Calculated properties

O diffusion along the Σ7 (0001) twist grain boundary in hcp Ru by RPBE (remark: the same calculation in r2SCAN missed its lab check) => Em of interstitial O along [3-1-20] 1.19 eV, Em of interstitial O along [-15-40] 1.19 eV
grain boundary diffusion of O in bcc W along the Σ3(111)[1-10] symmetric tilt boundary by r²SCAN (remark: this method missed its lab check) => Em of interstitial O along [1-10] 1.56 eV, Em of interstitial O along [11-2] 1.56 eV